DFT results

ωB97M-V//r²SCAN+rVV10 with a CCSD(T) cluster correction gives the reaction O-SiH3* + H2O → O-SiH2(OH)* + H2 (co-reactant's ligand exchange; following O-H* + SiH3(NiPr2) → O-SiH3* + HNiPr2; the grafted Si is bonded to one O of the surface) on silanol-terminated SiO2(101) in the α-cristobalite structure, α_OH = 4.9 OH/nm² (single silanols only) (1.63 nm² simulation cell) (remark: not checked against measurements) an E_ads before reaction (negative = bound) of -0.65 eV, an energy of the separated products relative to the separated reactants of -1.29 eV, a reaction energy from separated reactants to adsorbed products, before desorption of -1.38 eV and an energy required to desorb the gaseous product of 0.09 eV.
HSE06-D3(BJ)//r²SCAN+rVV10 predicts that the reaction Si2H6(g) → Si2H5* + H* (dissociative adsorption) at the two atoms of one dimer (bare Si and bare Si) on clean 2×1 reconstruction of Si(001), using a four-dimer slab cell (1.18 nm² simulation cell) (remark: not checked against measurements) has an E_ads before reaction (negative = bound) of -0.76 eV and a reaction energy relative to the separated reactants of -2.70 eV.